{"compound": "a-Si0.73B0.27O0.369N0.997", "method": "r2SCAN+rVV10", "remark": "a learned potential made the glass", "average B Born effective charge Z* [e]": 2.07, "average N Born effective charge Z* [e]": -2.25, "average O Born effective charge Z* [e]": -1.90, "average Si Born effective charge Z* [e]": 3.27}